First-principles data

| Compound | Method | Remark | High-frequency relative permittivity (ε∞) | Static permittivity εs |
|---|---|---|---|---|
| amorphous Ti61Nb39 oxide | r²SCAN+rVV10 | a learned potential made the glass | 5.20 | 27.3 |
| amorphous Si51Li34Ge15 oxide | r²SCAN+rVV10 | a learned potential made the glass | 2.46 | 6.14 |
| amorphous Hf95La5 oxide | r²SCAN+rVV10 | a learned potential made the glass | 4.32 | 21.5 |
| amorphous Hf39Al21La20Ti20 oxide | r²SCAN+rVV10 | a learned potential made the glass | 4.22 | 18.2 |
| a-La$_{2}$O$_{3}$–MgO (60 mol% La$_{2}$O$_{3}$, 40 mol% MgO) | r²SCAN+rVV10 | a learned potential made the glass | 4.07 | 25.3 |
| glassy Te-As-Sb-Se (24 at.% As, 24 at.% Sb and 23 at.% Se, balance Te) | r²SCAN+rVV10 | a learned potential made the glass | 14.8 | 28.4 |
| glassy Si-N-H-O (21 at.% N, 8 at.% H and 7 at.% O, balance Si, density 2.140 g/cm³) | r²SCAN+rVV10 | a learned potential made the glass | 9.40 | 12.7 |
| glassy ZTO (Sn:Zn = 67:33) | r²SCAN+rVV10 | a learned potential made the glass | 4.28 | 13.7 |
| glassy Se-Te-Sb-Ge (28 at.% Te, 19 at.% Sb and 12 at.% Ge, balance Se) | r²SCAN+rVV10 | a learned potential made the glass | 10.5 | 23.4 |
| glassy zirconium lanthanum niobium yttrium oxide (Zr0.36La0.26Nb0.23Y0.15O1.91) | r²SCAN+rVV10 | a learned potential made the glass | 4.48 | 23.1 |
| glassy SiMgBON (21.5 at.% Si, 15.9 at.% Mg, 3.3 at.% B, 50.5 at.% O and 8.9 at.% N) | r²SCAN+rVV10 | a learned potential made the glass | 2.68 | 7.05 |
| glassy hafnium lanthanum oxide (Hf0.51La0.49O1.755) | r²SCAN+rVV10 | a learned potential made the glass | 4.28 | 23.1 |